Q: What does BEEF-vdW give for V3ZrS5Te3 [P3m1]?
A: The density of states within about 0.4 eV of the Fermi energy is 0.717 states/eV per atom, the electron spin polarization in an energy window around EF is 67.27 % and the largest atomic spin magnetic moment is 1.286 μ_B.

Q: What does r2SCAN+rVV10 give for Pd2GaAl2 [C2/m, monoclinic]?
A: The density of states within about 0.4 eV of the Fermi energy is 0.225 states/eV per atom.

Q: What does DFT (LDA) give for SrMgCdSn2 [F222, orthorhombic]?
A: The density of states within about 0.4 eV of the Fermi energy is 0.382 states/eV per atom.

Task: estimate the DFT (r2SCAN) result for BaCaMg2 [C2/m, monoclinic].
Answer: density of states within about 0.4 eV of the Fermi energy 0.862 states/eV per atom

Q: What does DFT-PBEsol give for Nb5W3 [R32]?
A: The density of states within about 0.4 eV of the Fermi energy is 1.081 states/eV per atom, the largest normal-mode wavenumber at the simulation cell's Brillouin-zone center is 237.7 1/cm and the enthalpy of mixing ΔH_mix with respect to pure Pm-3n tungsten and Pm-3n niobium is 50.80 meV/atom.

Task: estimate the DFT (r2SCAN) result for Sc6Co4NiPd [I4/mmm].
Answer: density of states within about 0.4 eV of the Fermi energy 0.397 states/eV per atom, electron spin polarization in an energy window around EF 33.01 %, largest normal-mode wavenumber at the simulation cell's Brillouin-zone center 283.7 1/cm, largest atomic spin magnetic moment 1.223 μ_B and enthalpy of mixing ΔH_mix from the P4/mmm end members Sc3Co2Pd and Sc3Co2Ni 6.160 meV/atom

Q: What does optB88-vdW give for MgHfNi2 [Cmmm, orthorhombic]?
A: The density of states within about 0.4 eV of the Fermi energy is 0.627 states/eV per atom.

Q: What does DFT-PBEsol give for NiPt2B3 [C2/m, monoclinic]?
A: The density of states within about 0.4 eV of the Fermi energy is 0.270 states/eV per atom, the Hill shear modulus is 73.53 GPa, the E_Hill is 198.4 GPa, the largest normal-mode wavenumber at the simulation cell's Brillouin-zone center is 766.4 1/cm, the enthalpy of mixing ΔH_mix from the R-3m end members PtB and NiB is -6.635 meV/atom and the ν_VRH is 0.349.

Task: estimate the DFT (LDA) result for InScTi2Ag2 [I4mm].
Answer: density of states within about 0.4 eV of the Fermi energy 1.287 states/eV per atom and largest atomic spin magnetic moment 0.000 μ_B

Task: estimate the DFT (r2SCAN) result for Nb3Ru [C2/m, monoclinic].
Answer: density of states within about 0.4 eV of the Fermi energy 0.594 states/eV per atom

Q: What does DFT (r2SCAN) give for HfZr7Si4 [Amm2]?
A: The density of states within about 0.4 eV of the Fermi energy is 0.484 states/eV per atom, the largest normal-mode wavenumber at the simulation cell's Brillouin-zone center is 338.6 1/cm and the enthalpy of mixing ΔH_mix from the I4/mcm end members Hf2Si and Zr2Si is 1.447 meV/atom.

Q: What does DFT (r2SCAN) give for Ag2PbSTe2 [Cmc2_1, orthorhombic] (lattice parameters set to Ag2GeSTe2 values)?
A: The density of states within about 0.4 eV of the Fermi energy is 0.423 states/eV per atom.

Q: What does optB86b-vdW give for Ni6Ga4AlIn [I4/mmm, tetragonal]?
A: The density of states within about 0.4 eV of the Fermi energy is 0.443 states/eV per atom.

Task: estimate the r2SCAN-L result for HfWSi [P4/nmm, tetragonal].
Answer: density of states within about 0.4 eV of the Fermi energy 0.550 states/eV per atom

Task: estimate the WC result for La3HfSc2Ga6 [Cmmm, orthorhombic].
Answer: density of states within about 0.4 eV of the Fermi energy 0.696 states/eV per atom

Q: What does TPSS give for Sr2Ca2Ru4Si3Ge [I4mm, tetragonal]?
A: The density of states within about 0.4 eV of the Fermi energy is 0.434 states/eV per atom.